{"formula": "ordered In₀.₅Ga₁.₅O₃", "sg": "R3, No. 146", "xc": "r²SCAN+D4", "remark": "doubtful: it includes the strain energy of another functional's geometry", "enthalpy of mixing ΔH_mix from the R-3c end members Ga₂O₃ and In₂O₃ [meV atom⁻¹]": 25.09}